Simulation summary

band alignment (HSE06, as a correction to r2SCAN+U+rVV10) run on orthorhombic MoO3Y(121) (Pnma) (remark: about 0.6 eV more on a face of like energy) finished: E_CBM − E_CBM(GaAs) for the most stable facet in HSE06 = 1.92 eV
band alignment (HSE06, as a correction to r2SCAN+rVV10) run on Sr2CaTi3O9 (P4/mmm), (110) surface (remark: about 1.5 eV more on a face of like energy; the crystal distorts in a learned potential) finished: E_CBM − E_CBM(GaAs) for the most stable facet in HSE06 = 0.03 eV